| compound | symmetry | theory | remark | result |
|---|---|---|---|---|
| As2STeZr2 | Imm2, #44 | r²SCAN | - | field gradient Vzz (S) -0.93 ×10²¹ V/m²; field gradient's asymmetry (S) 0.73; quadrupole coupling size (S) 1.57 MHz; highest NQR line (S) 0.849 MHz |
| FeNi2P | Pnma | r2SCAN+SOC | - | spin magnetisation 0.80 T |
| PdS5V2 | C2/m, #12 | r²SCAN | - | mean Bader basin volume (Pd) 17.0 Å³; mean Bader basin volume (V) 8.7 Å³; mean Bader basin volume (S) 21.3 Å³ |
| Ba3O4Sr | Cmmm, #65 | HSE | - | theoretical least direct gap 3.39 eV; theoretical band gap with spin-orbit coupling 3.30 eV |
| Cl8Li3Ru | C222, #21 | r2SCAN shifted to the HSE06 gap | - | theoretical onset above band gap 0.02 eV; onset of direct absorption at 10 per μm 1.31 eV; direct absorption at 589 nm 13 per μm; efficiency of an ideal solar cell 0.5 μm thick by direct absorption 28.7 % |
| SrY3Zn4 | P4/mmm, #123 | r²SCAN | - | states at the Fermi level per eV per atom of its element (Sr 4d) 0.68; states at the Fermi level per eV per atom of its element (Y 4d) 1.11; states at the Fermi level per eV per atom of its element (Zn 3d) 0.013 |
| Cr4CuInSe8 | F-43m, #216 | r²SCAN | - | mean Bader charge (Cu) 0.48 e; mean Bader charge (In) 1.16 e; mean Bader charge (Cr) 1.27 e; mean Bader charge (Se) -0.84 e |
| BaCuO2Cl | Cmcm | r2SCAN+SOC | - | r2SCAN gap with the coupling 1.23 eV |
| Bi4CrSbTi10 | I422, #97 | r²SCAN | - | bulk modulus 103 GPa |
| C3HgKN3O3 | Pnma, #62 | r²SCAN | - | field gradient Vzz (K) 0.51 ×10²¹ V/m²; field gradient's asymmetry (K) 0.73; quadrupole coupling size (K) 0.747 MHz; highest NQR line (K) 0.405 MHz |
| As3GeLa2Pd4 | P-4m2, #115 | r²SCAN | - | quadrupole coupling size (Ge) 52.6 MHz; highest NQR line (Ge) 8.76 MHz |
| Ga3GeNa3O8 | R-3m, #166 | r²SCAN | - | distance to the next valence band 0.03 eV |
| Ca3Ga2Ge4 | C2/m, #12 | r²SCAN | - | shear modulus 32.8 GPa; Young's modulus 82.2 GPa; Poisson ratio 0.25; density 4.58 g/cm³; hydrostatic bulk modulus 54.3 GPa; universal anisotropy index 0.61 |
| Zr4C2Bi | R-3m | r²SCAN | - | nearest neighbours (Zr–C) 2.29 Å; nearest neighbours (Zr–Bi) 3.17 Å |
| CuSbZr2 | P2_1/m, #11 | r²SCAN | - | absorption of a small sphere in water (400 to 700 nm) 13 μm²/μm³; absorption of a small sphere in water (700 to 1350 nm) 7.1 μm²/μm³ |
| CaMgPd6 | P4/mmm | r²SCAN | - | volume 16 Å³/atom |
| Na3Sc3TeS8 | R-3m | r2SCAN+SOC | - | valence spin splitting 0.00 meV; valence spin splitting coefficient α 0.00 eV Å; conduction spin splitting 0.00 meV; conduction spin splitting coefficient α 0.00 eV Å |
| CuSe2TeY4 | P2/m, #10 | r2SCAN+rVV10 | metallic, and in good metals electrons carry most of the heat | bulk over shear modulus 2.03; longitudinal sound speed 4.51 km/s; transverse sound speed 2.46 km/s; mean sound speed 2.75 km/s; Debye temperature 279 K; minimum lattice thermal conductivity 0.61 W/(m K) |
| NbRhCu4 | F-43m | r²SCAN | - | theoretical band gap 0.0 eV |
| Fe6GeZn | P-6m2, #187 | r²SCAN | - | resistivity times mean free path along worst axis 16.0 ×10⁻¹⁶ Ω m²; spin polarisation of current 71 % |
| Ag4CaGa2 | P4_2/mnm, #136 | r²SCAN | - | unscreened plasma energy of free electrons 5.26 eV; least unscreened plasma energy over polarisations 5.08 eV; lowest plasmon 8.05 eV; plasmonic quality −ε1/ε2 at 633 nm 1.1; sunlight absorbed by an opaque piece 28 %; daylight through a 10 nm film 32 % |
| La2PdPt4As3 | P-4m2 | r²SCAN | - | resistivity times mean free path along worst axis 57.8 ×10⁻¹⁶ Ω m² |
| Mg3Pt2Sn2 | P6_3/mmc, #194 | r²SCAN | - | width of hyperbolic range 0.00 eV; mean interband ε2 from 800 to 2500 nm 34 |
| Ca2CuAl4Ge2 | I4/mmm | r²SCAN | - | states at the Fermi level per eV per atom of its element (Ca 3d) 0.47; states at the Fermi level per eV per atom of its element (Cu 3d) 0.071; states at the Fermi level per eV per atom of its element (Al 3p) 0.14; states at the Fermi level per eV per atom of its element (Ge 4s) 0.021; states at the Fermi level per eV per atom of its element (Ge 4p) 0.23 |